Computed values

crystal	space group	theory	result
Nb4W3Mo	Pmmm	r²SCAN	D(E_F) with spin-orbit interaction 0.57 per eV per atom
Hf3Ru	Immm	r²SCAN	D(E_F) with spin-orbit interaction 0.84 per eV per atom; cohesive energy E_c including the spin-orbit interaction 6.42 eV per atom
BaPdBi2	Cmmm	r2SCAN+rVV10	D(E_F) with spin-orbit interaction 0.16 per eV per atom
CsSn3Cl8	Cm	r2SCAN+rVV10	D(E_F) with spin-orbit interaction 0.15 per eV per atom
Ti2IrSe6	C2/m	r2SCAN+rVV10	D(E_F) with spin-orbit interaction 0.24 per eV per atom
MgWPt6	Fm-3m	r²SCAN	D(E_F) with spin-orbit interaction 0.64 per eV per atom; cohesive energy E_c including the spin-orbit interaction 5.47 eV per atom
Ag6AuBi	P4/mmm	r²SCAN	D(E_F) with spin-orbit interaction 0.30 per eV per atom
La3SbTe2	C2/c	r2SCAN+rVV10	D(E_F) with spin-orbit interaction 0.52 per eV per atom